First-principles data

Q: What does HSE06+SOC give for n-type carriers in tetragonal Ge1 Te4 Zn2 (space group I-42m)?
A: The Seebeck coefficient at 600 K (doping 1e+18 per cm³) is -508 μV/K, the Seebeck coefficient at 600 K (doping 1e+19 per cm³) is -315 μV/K, the Seebeck coefficient at 600 K (doping 1e+20 per cm³) is -156 μV/K and the Seebeck coefficient at 600 K (doping 1e+21 per cm³) is -65 μV/K.

Q: What does HSE06+SOC give for n-type carriers in PbFCl-type SrBrF?
A: The Seebeck coefficient at 300 K (doping 1e+18 per cm³) is -412 μV/K, the Seebeck coefficient at 300 K (doping 1e+19 per cm³) is -230 μV/K and the Seebeck coefficient at 300 K (doping 1e+20 per cm³) is -90 μV/K.

Task: estimate the r2SCAN+SOC result for mobile holes (h⁺) in orthorhombic Ag2 Ba2 O2 Se2 Zn1 (space group Cmce).
Answer: Seebeck coefficient at 300 K (doping 1e+18 per cm³) 498 μV/K, Seebeck coefficient at 300 K (doping 1e+19 per cm³) 304 μV/K, Seebeck coefficient at 300 K (doping 1e+20 per cm³) 138 μV/K and Seebeck coefficient at 300 K (doping 1e+21 per cm³) 54 μV/K

Q: What does r2SCAN give for cubic Ba1 F6 O4 Zr3 (space group Fm-3m) (at 300 K)?
A: The lattice thermal conductivity is 4.0 W/(m K), the isotopically pure lattice thermal conductivity is 4.1 W/(m K), the lattice thermal conductivity in 100 nm grains is 3.0 W/(m K), the lattice thermal diffusivity is 1.4 mm²/s, the isochoric heat capacity is 2.79 MJ/(m³ K) and the heat capacity weighted anharmonic linewidth percent of frequency is 1.7.

Q: What does r2SCAN+SOC give for n-type carriers in trigonal Ge3 La6 S14 (space group P3)?
A: The highest power factor over relaxation time (300 K) is 6.5 ×10¹⁰ W/(m K² s), the highest power factor over relaxation time (600 K) is 13 ×10¹⁰ W/(m K² s) and the highest power factor over relaxation time (900 K) is 16 ×10¹⁰ W/(m K² s).

Q: What does r2SCAN+SOC give for n-type carriers in zircon-type BiVO4?
A: The highest power factor over relaxation time (300 K) is 24 ×10¹⁰ W/(m K² s), the highest power factor over relaxation time (600 K) is 40 ×10¹⁰ W/(m K² s) and the highest power factor over relaxation time (900 K) is 47 ×10¹⁰ W/(m K² s).

Q: What does r2SCAN give for trigonal Ir2 P2 Sr1 (space group P3_221)?
A: The vibrational free energy (50 K) is 41 meV/atom, the vibrational free energy (100 K) is 38 meV/atom, the vibrational free energy (200 K) is 22 meV/atom, the vibrational free energy (298 K) is -4 meV/atom, the vibrational free energy (600 K) is -125 meV/atom and the vibrational free energy (1000 K) is -342 meV/atom.

Task: estimate the r2SCAN+SOC result for mobile holes (h⁺) in monoclinic Nb2 O7 Sr2 (space group C2/m).
Answer: highest power factor over relaxation time (300 K) 8.3 ×10¹⁰ W/(m K² s), highest power factor over relaxation time (600 K) 18 ×10¹⁰ W/(m K² s) and highest power factor over relaxation time (900 K) 22 ×10¹⁰ W/(m K² s)

Task: estimate the r2SCAN result for tetragonal Hf2 Hg1 (space group I4/mmm).
Answer: highest mode slope 1.8 cm-1/GPa, highest mode Gruneisen parameter 1.40, least Gruneisen parameter of modes from 50 cm-1 1.4 and bulk modulus 123 GPa

Task: estimate the r2SCAN result for Mg3Si9B36C (space group R3m).
Answer: rms displacement at 298 K (Mg, c) 0.204 Å, rms displacement at 298 K (Mg, perpendicular to c) 0.141 Å, rms displacement at 298 K (Si, c) 0.060 Å, rms displacement at 298 K (Si, perpendicular to c) 0.060 Å, rms displacement at 298 K (B, c) 0.061 Å and rms displacement at 298 K (B, perpendicular to c) 0.060 Å

Q: What does r2SCAN give for Mg 2p in cubic Hg3 Mg1 Te4 (space group P-43m) (reference: magnesium, in space group 194)?
A: The binding energy from the valence band top is 49.91 eV, the binding energy shift is 0.41 eV, the initial state part of the shift is -0.34 eV and the screening part of the shift is 0.75 eV.

Task: estimate the r2SCAN result for monoclinic Ca2 F8 Si1 (space group C2/m).
Answer: calculated band gap 8.20 eV

Q: What does r2SCAN give for Mg2HgS3 (space group Fdd2)?
A: The isochoric specific heat at 298 K is 0.389 J/(g K).

Q: What does r2SCAN give for tetragonal Hf2 Pt4 Sb4 Zr1 (space group I-42m)?
A: The rms displacement at 298 K (Hf, c) is 0.066 Å, the rms displacement at 298 K (Hf, perpendicular to c) is 0.064 Å, the rms displacement at 298 K (Zr, c) is 0.064 Å, the rms displacement at 298 K (Zr, perpendicular to c) is 0.065 Å, the rms displacement at 298 K (Pt, c) is 0.070 Å and the rms displacement at 298 K (Pt, perpendicular to c) is 0.070 Å.

Task: estimate the r2SCAN result for Ag2CuF6 (space group P21/c) (at 300 K).
Answer: frequency below which heat is carried in 100 nm grains (50%) 54 cm-1 and frequency below which heat is carried in 100 nm grains (90%) 212 cm-1

Q: What does r2SCAN+SOC give for electrons in chalcopyrite AgAlSe2 (space group I-42d)?
A: The Seebeck coefficient at 300 K (doping 1e+18 per cm³) is -265 μV/K, the Seebeck coefficient at 300 K (doping 1e+19 per cm³) is -101 μV/K and the Seebeck coefficient at 300 K (doping 1e+20 per cm³) is -27 μV/K.

Q: What does HSE06+SOC give for n-type carriers in wurtz-stannite AgCd2GaSe4?
A: The Seebeck coefficient at 600 K (doping 1e+18 per cm³) is -314 μV/K, the Seebeck coefficient at 600 K (doping 1e+19 per cm³) is -139 μV/K and the Seebeck coefficient at 600 K (doping 1e+20 per cm³) is -42 μV/K.

Task: estimate the r2SCAN+rVV10 result for rhombohedral Ba2 Se1 Te1 (space group R-3m) (at 600 K).
Answer: frequency below which heat is carried in 100 nm grains (50%) 52 cm-1 and frequency below which heat is carried in 100 nm grains (90%) 89 cm-1

Q: What does r2SCAN+rVV10 give for CdI2-type ZrTe2 (at 300 K) (remark: metallic, and in good metals electrons carry most of the heat; the lattice part leaves out scattering by electrons, so may be too high)?
A: The electronic thermal conductivity by Wiedemann Franz at 300 K (PBEsol + spin-orbit coupling) is 13 W/(m K), the lattice thermal conductivity (a) is 8.9 W/(m K), the lattice thermal conductivity (b) is 8.9 W/(m K) and the lattice thermal conductivity (c) is 1.6 W/(m K).

Q: What does r2SCAN give for tetragonal Ni1 P1 Rh1 (space group P4/nmm)?
A: The percent change of axes for 1 percent of volume (a) is 0.41 and the percent change of axes for 1 percent of volume (c) is 0.18.

Q: What does r2SCAN give for rhombohedral O2 Rb1 Yb1 (space group R-3m)?
A: The rms displacement at 298 K (Rb, c) is 0.099 Å, the rms displacement at 298 K (Rb, perpendicular to c) is 0.104 Å, the rms displacement at 298 K (Yb, c) is 0.074 Å, the rms displacement at 298 K (Yb, perpendicular to c) is 0.061 Å, the rms displacement at 298 K (O, c) is 0.083 Å and the rms displacement at 298 K (O, perpendicular to c) is 0.078 Å.

Task: estimate the r2SCAN+rVV10 result for anti-K2NiF4-type Ba4Sb2O (remark: has imaginary modes; without LO-TO splitting).
Answer: highest zone-center phonon frequency 216 cm⁻¹

Q: What does r2SCAN give for orthorhombic O3 Sr1 (space group Aea2) (remark: signs depend on the cell's orientation)?
A: The electrons' part of the Pockels coefficient (r33) is 1.84 pm/V, the electrons' part of the Pockels coefficient (r51) is -0.28 pm/V, the electrons' part of the Pockels coefficient (r42) is -0.83 pm/V, the electrons' part of the Pockels coefficient (r23) is -0.76 pm/V and the electrons' part of the Pockels coefficient (r13) is -0.27 pm/V.

Q: What does r2SCAN+SOC give for monoclinic Ag1 Ga4 In1 Te8 (space group C2) (remark: The undoped crystal's own electrons and holes change the coefficient by 10 μV/K or more up to 10¹⁸ per cm³ at 600 K and up to 10¹⁹ at 900 K, and the second set's often at heavier doping and lower temperature too. Those values, of which some even have their sign reversed, hang on the gap, and on giving electrons and holes the same relaxation time. r2SCAN usually makes a gap too narrow. HSE06 gives these bands a gap of 0.75 eV)?
A: The undoped Seebeck coefficient (300 K) is -380 μV/K, the undoped Seebeck coefficient (600 K) is -244 μV/K and the undoped Seebeck coefficient (900 K) is -189 μV/K.